We ran scalar-relativistic r2SCAN on a free pair of neutral sulfur and cesium atoms (lowest electronic state found, positive when Cs carries the partial positive charge) and found that its dipole moment (0.6 Å apart) is 1.70 D, its dipole moment (0.7 Å apart) is 1.97 D, its dipole moment (0.8 Å apart) is 3.17 D, its dipole moment (0.9 Å apart) is 2.48 D, its dipole moment (1 Å apart) is 1.31 D and its dipole moment (1.1 Å apart) is 1.01 D.
When an isolated pair of neutral Br and Tc atoms (lowest electronic state found, positive if the Tc end is positive) is calculated with scalar-relativistic r2SCAN, the dipole moment (0.3 Å apart) is 0.26 D, the dipole moment (0.35 Å apart) is -2.22 D, the dipole moment (0.4 Å apart) is -1.51 D, the dipole moment (0.45 Å apart) is 1.94 D, the dipole moment (0.5 Å apart) is -0.96 D and the dipole moment (0.6 Å apart) is -2.10 D.